Computed values

We ran r2SCAN+rVV10 on 2H-NbSe₂ and found that its formation enthalpy is -1.01 eV/atom.
We ran at 1550 nm, r2SCAN carried to HSE06's gap by Miller's rule on SrGaCl₃ (R3c, no. 161) (wavelength: 1550) and found that its maximum phase-matched effective nonlinear coefficient at 1550 nm is 0.48 pm/V, its phase-matched second-harmonic figure of merit d_eff²/n³ at a fundamental wavelength of 1550 nm is 0.04 pm²/V², its powder d_eff (λ = 1550 nm) is 0.43 pm/V and its second-order nonlinear coefficient d at 1550 nm for identically polarised fields, maximised over direction is 0.59 pm/V.
We ran HSE06 hybrid DFT on KClO₃ (R3m, no. 160) and found that its magnetization M is 0.00 μ_B/atom.
When Rh₅Zn₂Ga₃₇ (P422, no. 89) (wavelength: 633, thickness: 10) is calculated with r2SCAN meta-GGA, the CIELAB b* is 1, the chroma √(a*² + b*²) is 1, the solar absorption efficiency of a flat surface is 28 %, the T_vis (daylight, 10 nm thick film) is 12 %, the width of the hyperbolic energy window is 0.00 eV and the reflectance contrast between polarisations at 633 nm is 3 points.
We ran r2SCAN meta-GGA on AgHgGaSe3 (C2221) and found that its r2SCAN electronic dielectric constant is 7.88.
When Hf₆Be₂₂B (Fm-3m, no. 225) is calculated with r2SCAN meta-GGA (remark: the magnetic order is undecided), the max. atomic moment is 0.16 Bohr magnetons, the spontaneous magnetization is 0.08 T, the spin polarization ratio at the Fermi energy (absolute value) is 43 % and the energy advantage of parallel spin alignment over the best alternative arrangement is 8 meV per magnetic atom.
We ran r2SCAN meta-GGA on BaHf₂S₄ (P2/m, no. 10) and found that its mean imaginary relative permittivity ε″ due to interband transitions in the 800–2500 nm range is 3.9, its average 700–1350 nm optical absorption per particle volume for a small spherical nanoparticle in water is 23.8 μm² per μm³ and its average 400–700 nm optical absorption per particle volume for a small spherical nanoparticle in water is 11.5 μm² per μm³.
We ran r2SCAN+rVV10 on Te₃Cl₂ (P2₁/c, no. 14) and found that its mass per unit volume is 4.88 g/cm³, its energy above the lowest-energy combination of other phases is -18 meV per atom and its cohesive energy (E_coh) is 2.45 eV/atom. Experiment gives Te3Cl2 (P21/c) a density of 4.98 g/cm³ (single crystal, X-ray density, X-ray diffraction).
We ran r2SCAN meta-GGA on BiTe₂ (P-3m1, no. 164) and found that its solar absorption efficiency of a flat surface is 23 %, its plasmonic quality factor −ε_1/ε_2 at 250 nm is 1.80, its spectral reflectance at 250 nm is 63 %, its T_vis (daylight, 10 nm thick film) is 18 % and its reflectance contrast between polarisations at 250 nm is 1 points.
We ran r2SCAN meta-GGA on PbNbSe₂ (P-6m2, no. 187) and found that its formation enthalpy is -0.84 eV/atom.
We ran HSE06 hybrid DFT on Pb₂Re(CN)₅ (Imm2, no. 44) and found that its calculated band gap is 1.59 eV.
When LiSb₅S₈ (P-1, no. 2) is calculated with a learned potential, harmonic, on a structure that the potential relaxed and DFT didn't, the lowest Γ-point optical phonon frequency from a machine-learned potential (negative if imaginary) is 33 cm-1, the highest Γ-point phonon frequency without LO-TO splitting (machine-learning potential) is 417 cm-1, the lowest phonon frequency at cell-doubling wavevectors from a machine-learning potential (negative if imaginary) is 14 cm-1, the imaginary soft-mode frequency from an ML potential (most negative value, 0 if none) is 0 cm-1, the highest phonon frequency from a machine-learned interatomic potential is 430 cm-1 and the mean phonon frequency ⟨ω⟩ (MLIP) is 181 cm-1.